{"formula": "gallium(III) arsenide", "case": "Zr incorporated on the Ga sublattice", "xc": "HSE06", "d_min(Zr–As), q = +1 [Å]": 2.57, "Δr(Zr) from the lattice site, q = +1 [Å]": 0.17}
{"formula": "zinc-blende boron arsenide", "case": "Zr incorporated on the B sublattice", "xc": "DD-RSH-CAM", "d_min(Zr–As), q = +1 [Å]": 2.40, "Δr(Zr) from the lattice site, q = +1 [Å]": 1.04, "d_min(Zr–As), q = 0 [Å]": 2.40, "Δr(Zr) from the lattice site, q = 0 [Å]": 1.27}